Calculated properties

formula & space group & method & result \\
\hline
PdRuSc2 & #123 & r2SCAN meta-GGA & elastic stiffness constant C33 232.9 GPa; elastic stiffness constant C44 51.78 GPa; polycrystalline Poisson's ratio ν (Hill average) 0.301; polycrystalline longitudinal sound velocity 5.509 km/s; transverse wave speed c_T in a polycrystalline solid 2.940 km/s; Debye temperature from elastic constants 380.4 K \\
ordered Ca2Sb0.5As0.5 & #123 & HSE12 & elastic stiffness constant C33 90.34 GPa; elastic stiffness constant C44 17.16 GPa; polycrystalline Poisson's ratio ν (Hill average) 0.244; polycrystalline longitudinal sound velocity 4.734 km/s; transverse wave speed c_T in a polycrystalline solid 2.754 km/s; Debye temperature from elastic constants 289.7 K \\
BaIr2Sb2 & I4/mmm & DFT (PBEsol) & elastic stiffness constant C33 80.69 GPa; elastic stiffness constant C44 32.43 GPa; polycrystalline Poisson's ratio ν (Hill average) 0.291; polycrystalline longitudinal sound velocity 3.453 km/s; transverse wave speed c_T in a polycrystalline solid 1.873 km/s; Debye temperature from elastic constants 215.3 K \\
Bi3YSe4F4 & #156 & rVV10 & elastic stiffness constant C33 17.78 GPa; elastic stiffness constant C44 14.22 GPa; maximum phonon frequency at Γ (simulation cell) 373.9 1/cm; ΔE_mix vs. P3m1 BiSeF and P3m1 YSeF -18.64 meV per atom; polycrystalline Poisson's ratio ν (Hill average) 0.276; polycrystalline longitudinal sound velocity 2.700 km/s \\
NbNi2Si2 & I4/mmm & DFT (PBEsol) & elastic stiffness constant C33 334.9 GPa; elastic stiffness constant C44 91.56 GPa; polycrystalline Poisson's ratio ν (Hill average) 0.316; polycrystalline longitudinal sound velocity 6.833 km/s; transverse wave speed c_T in a polycrystalline solid 3.545 km/s; Debye temperature from elastic constants 506.8 K \\
Sn4SiS4Se6 & #156 & rVV10 & elastic stiffness constant C33 33.14 GPa; elastic stiffness constant C44 9.48 GPa; polycrystalline Poisson's ratio ν (Hill average) 0.283 \\
PdV2AsS4 & #164 & DFT (PBEsol) & elastic stiffness constant C33 359.5 GPa; elastic stiffness constant C44 20.17 GPa; polycrystalline Poisson's ratio ν (Hill average) 0.324; polycrystalline longitudinal sound velocity 5.636 km/s; transverse wave speed c_T in a polycrystalline solid 2.877 km/s; Debye temperature from elastic constants 381.1 K \\
LaFrO2 & #194 & HSE06 hybrid DFT & elastic stiffness constant C33 106.3 GPa; elastic stiffness constant C44 14.05 GPa; polycrystalline Poisson's ratio ν (Hill average) 0.313; polycrystalline longitudinal sound velocity 3.810 km/s; transverse wave speed c_T in a polycrystalline solid 1.988 km/s; Debye temperature from elastic constants 237.3 K \\